formula; space group; case; experiment; functional; remark; result
Ti5TaN6; P-3m1; -; -; r2SCAN+SOC; -; density of states within about 0.4 eV of the Fermi level 0.424 states/eV per atom
Y3PtAg2; P4/mmm; -; -; BEEF-vdW; -; density of states within about 0.4 eV of the Fermi level 0.784 states/eV per atom
Ir1 Pt10 Rh1; I4/mmm; -; -; r2SCAN; -; "density of states within about 0.4 eV of the Fermi level 1.426 states/eV per atom; highest zone-centre vibration of the computed cell 203.3 cm⁻¹; energy of mixing from RhPt5 and IrPt5 in the P4/mmm structure -2.870 meV/atom"
Sr2Au4ZnAgAl4; C2/m; at 2 GPa; -; HSE06; -; density of states within about 0.4 eV of the Fermi level 0.278 states/eV per atom
C1 O1 Ta2; P4/mmm; -; -; TPSS; -; density of states within about 0.4 eV of the Fermi level 0.472 states/eV per atom
NiIr3Co4; C222; -; -; PBEsol; doubtful: it relaxed to a cell whose proportions differ from the given one's by over 8%; "density of states within about 0.4 eV of the Fermi level 1.388 states/eV per atom; spin polarisation near the Fermi level -13.55 %; shear modulus (Hill average) 157.7 GPa; Young's modulus (Hill average) 398.1 GPa; highest zone-centre vibration of the computed cell 267.9 cm⁻¹; largest spin moment on one atom 1.246 μB"
Ta2Sn2S7Se; P3m1; +1.5% uniaxial strain along [11-20], other dimensions held; -; rVV10; -; "density of states within about 0.4 eV of the Fermi level 0.361 states/eV per atom; energy relative to the unstrained cell 2.007 meV/atom; uniaxial stress, positive in tension 1.869 GPa"
Fe2O3; R-3c; -; ordered moment 5 μB (α, corundum, for Fe, approximate, neutron diffraction); PBEsol+SOC; -; "density of states within about 0.4 eV of the Fermi level 0.823 states/eV per atom; largest spin moment on one atom 0.945 μB; largest orbital moment on one atom, in size 0.044 μB"
Al1 B4 Mg1; P6/mmm; 1 + 1 superlattice; -; r2SCAN; -; "density of states within about 0.4 eV of the Fermi level 0.105 states/eV per atom; Drude plasma energy (mean over directions) 6.278 eV; Drude plasma energy (in the basal plane) 6.654 eV; Drude plasma energy (along c) 5.447 eV; resistivity times mean free path, ρλ (mean over directions) 15.19 10⁻¹⁶ Ω m²; resistivity times mean free path, ρλ (in the basal plane) 13.95 10⁻¹⁶ Ω m²"
Al1 As1 Ga3 N2 Sb1; Pmm2; -; -; HSE06; -; "density of states within about 0.4 eV of the Fermi level 0.111 states/eV per atom; highest zone-centre vibration of the computed cell 510.6 cm⁻¹"
Hf1 Ni4 Ti1; F-43m; -; -; vdW-DF2; -; density of states within about 0.4 eV of the Fermi level 1.214 states/eV per atom
C2 N2 Ti7 Zr1; Imm2; -; -; LDA; -; density of states within about 0.4 eV of the Fermi level 0.640 states/eV per atom
Mo3 Nb1 W1; Cmcm; -; -; HSE06; -; "density of states within about 0.4 eV of the Fermi level 0.350 states/eV per atom; shear modulus (Hill average) 135.9 GPa; Young's modulus (Hill average) 350.5 GPa; highest zone-centre vibration of the computed cell 276.7 cm⁻¹; Poisson's ratio (Hill average) 0.289; longitudinal speed of sound in a polycrystal 6.233 km/s"
Hf2 N6 Nb1 Zr3; P-62m; -; -; PBEsol; -; "density of states within about 0.4 eV of the Fermi level 0.317 states/eV per atom; shear modulus (Hill average) 160.9 GPa; Young's modulus (Hill average) 405.1 GPa; elastic constant C11 529.8 GPa; elastic constant C12 154.0 GPa; elastic constant C13 147.8 GPa"
Bi1 C1 In1 O1 Y6; F-43m; -; -; WC; -; density of states within about 0.4 eV of the Fermi level 0.649 states/eV per atom
Au2 Ba1 Sn1 Sr1; C2; -; -; PBEsol; -; "density of states within about 0.4 eV of the Fermi level 0.397 states/eV per atom; highest zone-centre vibration of the computed cell 126.0 cm⁻¹; energy of mixing from Ba2Au2Sn and Sr2Au2Sn in the Immm structure 8.219 meV/atom"
B20 PtAl; P2_13; -; -; TM; -; density of states within about 0.4 eV of the Fermi level 0.238 states/eV per atom
Mo2 Nb1 Rh1 Ta2; I4/mmm; -; -; r2SCAN+SOC; -; "density of states within about 0.4 eV of the Fermi level 0.630 states/eV per atom; energy of mixing from Ta3Mo2Rh and Nb3Mo2Rh in the P4/mmm structure 1.836 meV/atom"
Au1 Ni1 Pt8; P4/m; -; -; HSE06; -; "density of states within about 0.4 eV of the Fermi level 0.521 states/eV per atom; spin polarisation near the Fermi level -26.85 %; largest spin moment on one atom 1.479 μB"
Pb1 Sn5 Te6; P-31m; -; -; HSE06; -; "density of states within about 0.4 eV of the Fermi level 0.138 states/eV per atom; shear modulus (Hill average) 21.00 GPa; Young's modulus (Hill average) 53.73 GPa; highest zone-centre vibration of the computed cell 131.3 cm⁻¹; energy of mixing from PbTe and SnTe in the P63/mmc structure 1.809 meV/atom; Poisson's ratio (Hill average) 0.280"
Ag4 Al1 In3 Sc4; Imm2; -; -; r2SCAN; -; "density of states within about 0.4 eV of the Fermi level 0.645 states/eV per atom; highest zone-centre vibration of the computed cell 281.0 cm⁻¹; energy of mixing from ScAgIn and ScAgAl in the P-6m2 structure 3.062 meV/atom"
silver selenogallate (AgGaSe2); Pmn2_1; on the lattice of InGaSe2; -; LDA; -; density of states within about 0.4 eV of the Fermi level 0.404 states/eV per atom
Ir1 Nb3; Pm-3n; -; -; rev-vdW-DF2; -; density of states within about 0.4 eV of the Fermi level 0.796 states/eV per atom
In3SeS; P2/m; -; -; N12; -; "density of states within about 0.4 eV of the Fermi level 0.209 states/eV per atom; energy of mixing from In3Se2 and In3S2 in the R-3m structure 5.684 meV/atom"
Ti2CuPd5; I4/mmm; -; -; r2SCAN; -; "density of states within about 0.4 eV of the Fermi level 0.781 states/eV per atom; spin polarisation near the Fermi level 57.50 %; highest zone-centre vibration of the computed cell 246.9 cm⁻¹; largest spin moment on one atom 0.554 μB"
Mg2 Sr1; I4_1/amd; -; -; HSE06; -; density of states within about 0.4 eV of the Fermi level 0.648 states/eV per atom
Ag2 Ba1 Cd4 Sr1 Zn2; Amm2; -; -; HISS; -; "density of states within about 0.4 eV of the Fermi level 0.490 states/eV per atom; highest zone-centre vibration of the computed cell 164.1 cm⁻¹"
Al2 C4 Mo3 W3; P-3m1; -; -; SOGGA; -; density of states within about 0.4 eV of the Fermi level 0.660 states/eV per atom
O1 S1 Sb1; I4/mmm; -; -; LDA; -; "density of states within about 0.4 eV of the Fermi level 0.124 states/eV per atom; highest zone-centre vibration of the computed cell 524.2 cm⁻¹"
triiron tetrasulfide (Fe3S4); Fd-3m; at 5 GPa; -; r2SCAN; doubtful: the run may have ended in a false, metastable or unconverged electronic or spin state; "density of states within about 0.4 eV of the Fermi level 0.685 states/eV per atom; spin polarisation near the Fermi level -77.37 %; largest spin moment on one atom 2.768 μB"
full-Heusler VCo2Ga; -; -; -; PBEsol; -; "density of states within about 0.4 eV of the Fermi level 0.713 states/eV per atom; spin polarisation near the Fermi level 43.63 %; largest spin moment on one atom 0.915 μB"
Mg2 Si2 Y1; P4/mmm; -; -; r2SCAN-L; -; density of states within about 0.4 eV of the Fermi level 0.308 states/eV per atom